Simulation summary

formula; space group; system; functional; remark; result
monoclinic Rh7Sn3; C2/m; +3% axial strain along [010] at fixed cross-section; MACE-MPA-0 (machine-learned potential); -; "E(ε) − E(0) 10.14 meV per atom; uniaxial tensile stress (negative in compression) 6.513 GPa"
monoclinic AgSe2O5; C2/c; -1.5% biaxial strain parallel to (001); r²SCAN+D3(BJ); -; "E(ε) − E(0) 1.640 meV per atom; avg. in-plane stress (+ = tension) -0.950 GPa"
monoclinic In2GaAs3; C2/m; +1% biaxial strain parallel to (001); SevenNet-0 (machine-learned potential); doubtful: this method may have relaxed the cell to another structure than the given one; "E(ε) − E(0) 1.021 meV per atom; avg. in-plane stress (+ = tension) 0.668 GPa"
FeCo8; I4/mmm; -2% uniaxial strain along [110]; EAM (force field); -; "E(ε) − E(0) 0.631 meV per atom; uniaxial tensile stress (negative in compression) -1.003 GPa"
orthorhombic KNi2Sb2P2; Immm; applied [010]–[001] shear of +4.5%; PET-MAD-S 1.6 (machine-learned potential); -; "E(ε) − E(0) 2.237 meV per atom; τ 0.718 GPa"
monoclinic Pb2SiGe2; Cm; +2% axial strain along [100] at fixed cross-section; PET-MAD-S 1.6 (machine-learned potential); -; "E(ε) − E(0) 2.869 meV per atom; uniaxial tensile stress (negative in compression) 1.572 GPa"
monoclinic SnPt2O6; C2/m; applied [001]–[010] shear of +3%; SevenNet-l3i5+D3(BJ) (machine-learned potential); -; "E(ε) − E(0) 1.470 meV per atom; τ 1.235 GPa"
kesterite Cu2ZnSnS4; -; +2.4% biaxial strain parallel to (110); r2SCAN; -; "E(ε) − E(0) 9.455 meV per atom; avg. in-plane stress (+ = tension) 3.210 GPa"
rhombohedral GaIn3AlN5; R3m; [11-20] axis strained uniaxially by -0.75%; PET-OMAD-S (machine-learned potential); -; "E(ε) − E(0) 0.430 meV per atom; uniaxial tensile stress (negative in compression) -1.335 GPa"
monoclinic CoNiSi2; P21; applied [010]–[001] shear of +3.6%; PET-OMat-S (machine-learned potential); -; "E(ε) − E(0) 4.034 meV per atom; τ 3.170 GPa"
orthorhombic Cs3NaTe4; Immm; [001] axis strained uniaxially by -0.8%; PBEsol; -; "E(ε) − E(0) 0.243 meV per atom; uniaxial tensile stress (negative in compression) -0.177 GPa"
SnGe5SeTe5; Cm; -3% uniaxial strain along [001]; PBEsol; -; "E(ε) − E(0) 5.323 meV per atom; uniaxial tensile stress (negative in compression) -2.104 GPa"
L12 FePt3; Pm-3m; -0.8% uniaxial strain along [111]; MEAM (force field); not the ground state; "E(ε) − E(0) 0.699 meV per atom; uniaxial tensile stress (negative in compression) -1.975 GPa"
Ag; Im-3m; +3.6% uniaxial strain along [001]; r²SCAN+D3(BJ); doubtful; E(ε) − E(0) -5.000 meV per atom
monoclinic Cu2GeS3; -; applied [001]–[010] shear of +1.12%; PBEsol; -; "E(ε) − E(0) 0.265 meV per atom; τ 0.424 GPa"
Si2GeSn; Pmm2; +1.5% biaxial strain in the (001) plane; PBEsol; -; "E(ε) − E(0) 3.825 meV per atom; avg. in-plane stress (+ = tension) 1.732 GPa"
orthorhombic Hg5STe4; Imm2; +2% biaxial strain parallel to (010); GAM; -; "E(ε) − E(0) 4.160 meV per atom; avg. in-plane stress (+ = tension) 0.965 GPa"
orthorhombic TiWO5; Amm2; -3% (010) biaxial strain, out-of-plane dimension fixed; SevenNet-l3i5 (machine-learned potential); -; "E(ε) − E(0) 40.61 meV per atom; avg. in-plane stress (+ = tension) -17.14 GPa"
Ta3Ru; P4/mmm; -1.5% biaxial strain in the (001) plane; MACE-MPA-0 (machine-learned potential); -; "E(ε) − E(0) 10.62 meV per atom; avg. in-plane stress (+ = tension) -6.584 GPa"
titanite-type CaGe2O5; C2/c; -1.2% biaxial strain parallel to (100); rigid-ion Morse (force field); -; "E(ε) − E(0) 3.538 meV per atom; avg. in-plane stress (+ = tension) -4.092 GPa"
tetragonal MnCo5Ga2; I4/mmm; +2% (110) biaxial strain, out-of-plane dimension fixed; PET-OMat-S (machine-learned potential); -; "E(ε) − E(0) 9.921 meV per atom; avg. in-plane stress (+ = tension) 6.533 GPa"
monoclinic In2GaTeSe2; Cm; [100] axis strained uniaxially by -1%; rev-vdW-DF2; -; "E(ε) − E(0) 0.530 meV per atom; uniaxial tensile stress (negative in compression) -0.534 GPa"
trigonal HfCo2NiSi5; P3m1; [0001] axis strained uniaxially by -0.8%; MACE-MPA-0 (machine-learned potential); -; "E(ε) − E(0) 0.519 meV per atom; uniaxial tensile stress (negative in compression) -1.471 GPa"
tetragonal Ir8Ni; I4/mmm; [100] axis strained uniaxially by +1.5%; PET-OMat-S (machine-learned potential); -; "E(ε) − E(0) 4.428 meV per atom; uniaxial tensile stress (negative in compression) 6.493 GPa"